formula; symmetry; theory; volume [Å³ per atom]
Al6 Ge2 Mn1; P-62m; r2SCAN+rVV10; 15.7